| crystal | case | theory | distance from the Ru atom to its nearest neighbour, Te (charge +1) [Å] | distance from the Ru atom to its nearest neighbour, Sb (charge 0) [Å] | distance from the Ru atom to its nearest neighbour, Sb (charge -2) [Å] |
|---|---|---|---|---|---|
| rhombohedral diantimony tritelluride | ruthenium interstitial | DD-RSH-CAM | 2.75 | 2.72 | 2.55 |